Task: estimate the MACE-MPA-0 (machine-learned potential) result for Li2AgAsSeS3 [No. 8] ((100) plane strained biaxially by -2.4%).
Answer: E_strain 4.649 meV/atom and direction-averaged in-plane stress σ_ip (positive for tension) -1.409 GPa

Q: What does HSE06 give for ZnGaF5 [No. 71] (+3% strain applied along the [100] axis) (remark: doubtful: two programs disagree under PBEsol)?
A: The E_strain is 6.051 meV/atom.

Q: What does SevenNet-l3i5+D3(BJ) (machine-learned potential) give for C16H10ZnN4O2 [No. 2] (-1.2% strain applied along the [100] axis)?
A: The E_strain is 0.047 meV/atom and the uniaxial stress (+ tensile, − compressive) is -0.092 GPa.

Q: What does PET-OMAD-S (machine-learned potential) give for NiSbSn [No. 166] ((0001) plane strained biaxially by -1%)?
A: The E_strain is 0.848 meV/atom and the direction-averaged in-plane stress σ_ip (positive for tension) is -0.691 GPa.